Computed values

formula, symmetry, theory, remark, result
GdCo12B6, "R-3m, rhombohedral", r²SCAN, -, theoretical band gap 0.00 eV
AlSeBr, "Pmn2_1, orthorhombic", r2SCAN+D4, without LO-TO splitting, highest zone-center phonon frequency 449 cm-1
Sr4Sb4I3, I4/mmm, optB86b-vdW, -, net magnetic moment 0.00 μB/atom
CaSn3, Pm-3m, r²SCAN, -, share of sunlight that a flat surface absorbs 17 %; plasmonic quality −ε1/ε2 at 633 nm 1.56; reflectance at 633 nm 84 %; transmittance of daylight through a film 10 nm thick 18 %
BaAl2Si2, "I4/mmm, tetragonal", r²SCAN, -, theoretical band gap 0.00 eV
FeScGa2O6, R3, r2SCAN+U, -, theoretical band gap 2.96 eV
ordered Na0.5Li0.5N3, "P-1, triclinic", r2SCAN+rVV10, -, density 1.98 g/cm³; energy above competing phases 35 meV/atom; cohesive energy 4.13 eV/atom
K2Mg(CO3)2, R-3m, DD-r2SCANH, -, excess of the least direct gap over the band gap by DD-r2SCANH 0.00 eV